Calculated properties

Calculations on CdZnSi2As4 in #82 with r2SCAN + spin-orbit coupling yield a undoped carriers of each sign (900 K) of 1.5e+16 per cm³.
With r2SCAN+rVV10, we obtain for SrIrCl6 in C2/c a mean phonon frequency (Sr) of 89 cm-1, a mean phonon frequency (Ir) of 145 cm-1 and a mean phonon frequency (Cl) of 196 cm-1.
With r2SCAN + spin-orbit coupling, we obtain for free carriers (electrons) in PtAsP in #198 (remark: The undoped crystal's own electrons and holes change the coefficient by 10 μV/K or more up to 10¹⁹ per cm³ at 900 K, and the second set's often at heavier doping and lower temperature too. Those values hang on the gap, and on giving electrons and holes the same relaxation time. r2SCAN usually makes a gap too narrow. HSE06 gives these bands a gap of 1.10 eV) a Seebeck coefficient at 900 K (doping 1e+18 per cm³) of -188 μV/K, a Seebeck coefficient at 900 K (doping 1e+19 per cm³) of -435 μV/K, a Seebeck coefficient at 900 K (doping 1e+20 per cm³) of -270 μV/K and a Seebeck coefficient at 900 K (doping 1e+21 per cm³) of -154 μV/K.
With r2SCAN+rVV10, we obtain for cotunnite-type SnCl2 a mean on site force constant (Sn) of 61 N/m and a mean on site force constant (Cl) of 49 N/m.
Calculations on Nb2P4O15 in #4 with r2SCAN yield an electron Frohlich coupling of 7.08 and a mean longitudinal polar phonon of 80 meV.
Calculations on positive charge carriers (holes) in Cs3SiF7 in #127 with r2SCAN + spin-orbit coupling yield a Seebeck coefficient at 300 K (doping 1e+18 per cm³) of 798 μV/K, a Seebeck coefficient at 300 K (doping 1e+19 per cm³) of 600 μV/K, a Seebeck coefficient at 300 K (doping 1e+20 per cm³) of 401 μV/K and a Seebeck coefficient at 300 K (doping 1e+21 per cm³) of 199 μV/K.
With r2SCAN, we obtain for Sr3SmRhO6 in R-3c an electron Frohlich coupling of 4.75, an electron polaron binding of 261 meV, a hole Frohlich coupling of 4.76, a hole polaron binding of 263 meV, a hole polaron mass of 14 m_e and a mean longitudinal polar phonon of 51 meV.
With r2SCAN, we obtain for MnPd3O8 in #166 (T/K = 300) a median free path (heat carriers) of 200 nm, a median speed (heat carriers) of 3.2 km/s and a median lifetime (heat carriers) of 61 ps.
Calculations on BaMgGe in #129 with r2SCAN yield a mean linear thermal expansion (100 K) of 12.5 ppm/K, a mean linear thermal expansion (200 K) of 15.6 ppm/K, a mean linear thermal expansion (300 K) of 16.4 ppm/K, a mean linear thermal expansion (400 K) of 16.6 ppm/K, a mean linear thermal expansion (500 K) of 16.8 ppm/K and a mean linear thermal expansion (700 K) of 16.9 ppm/K.
As measured, Mn3Pt (Pm-3m) has a bulk modulus of 111 GPa. With r2SCAN, we obtain for Mn3Pt in #115 a highest mode slope of 3.2 cm-1/GPa, a highest mode Gruneisen parameter of 1.53, a least Gruneisen parameter of modes from 50 cm-1 of 1.53 and a bulk modulus of 121 GPa.
Calculations on Be2(BO3)(OH)·H2O in P1 with r2SCAN+rVV10 and r2SCAN (remark: signs depend on the cell's orientation) yield a piezoelectric strain coefficient (d31) of 0.1 pC/N, a piezoelectric strain coefficient (d32) of 0.4 pC/N, a piezoelectric strain coefficient (d33) of 1.7 pC/N, a piezoelectric strain coefficient (d34) of 7.1 pC/N, a piezoelectric strain coefficient (d35) of 0.3 pC/N and a piezoelectric strain coefficient (d36) of -0.2 pC/N.
With r2SCAN + spin-orbit coupling, we obtain for positive charge carriers (holes) in NaYGeO4 in #62 a Seebeck coefficient at 900 K (doping 1e+18 per cm³) of 800 μV/K, a Seebeck coefficient at 900 K (doping 1e+19 per cm³) of 601 μV/K, a Seebeck coefficient at 900 K (doping 1e+20 per cm³) of 403 μV/K and a Seebeck coefficient at 900 K (doping 1e+21 per cm³) of 206 μV/K.